the filling of voids (a learned potential's choice of filling) run on ZrTiO4 [P2/c], element: H finished: H atoms taken up per formula unit = 2